First-principles data

compound & space group & case & functional & remark & result & experiment \\
\hline
Ag1 Ni3 Zn4(0 1 0) slab & Cmmm & 12.0 Å thick & GGA-PBEsol & - & mean distance to the nearest neighbour 2.476 Å; distance between the film's outermost nuclei 11.21 Å; shortest distance between two atoms 2.406 Å & - \\
Ge1 Si1 W1(1 0 0) slab & Ibam & 8.0 Å thick & GGA-PBEsol & - & surface energy 2.2 J/m² & - \\
LiPd2Cu & Fm-3m & (110) surface, 8.5 Å film & PET-MAD-S 1.6 (machine-learned potential) & - & surface energy 1.4 J/m² & - \\
ordered ThAs0.25P0.75 & Im-3m & - & r²SCAN & - & transverse speed of sound in a polycrystal 1.979 km/s; elastic Debye temperature 232.6 K & - \\
Ge1 O6 Si2 & C2 & neutral H interstitial defect (H_i), cell size N_atoms = 36 & GGA-PBEsol & doubtful & largest spin moment on one atom 0.343 μB & - \\
H1 La1 S1(1 0 0) slab & P4/nmm & 8.1 Å thick & HSE06@PBE & - & calculated band gap 2.2 eV & - \\
Mo1 Ni1 Ti2 & Fm-3m & neutral Ti antisite on the Ni site (TiNi), cell size N_atoms = 32 & GGA-PBEsol & - & mean outward shift of the defect site's first shell of neighbours 0.062 Å; largest shift of a host atom 0.062 Å & - \\
Eu1 O2 Sr1(1 1 0) slab & P4/mmm & 5.1 Å thick & r²SCAN & doubtful: it includes the strain energy of another functional's geometry & surface energy 0.6 J/m² & - \\
Cd1 O2 Pb1(0 1 0) slab & P21/m & 6.0 Å thick & HSE06@PBE & - & ionization energy 5.9 eV & - \\
ordered ZnSe0.5S0.5 & P-4m2 & neutral S antisite on the Se site (SSe), supercell size: 32 atoms, reference: pure elements & GGA-PBE & - & formation energy -0.2 eV & - \\
stishovite (SiO2) & - & N replacing O (NO), with 12.5% nitrogen & GGA-PBE & - & lattice constant a 4.267 Å; lattice constant c 2.727 Å; mean distance from the doped site to its 3 nearest neighbours 1.830 Å; change in volume per atom 1.593 % & - \\
hexagonal WSi2(11-20) slab & P6222 & 7.6 Å thick & HSEsol & - & calculated band gap 0.0 eV & WSi2 (hexagonal, P6222): band gap 0.4 eV (film, resistivity vs temperature) \\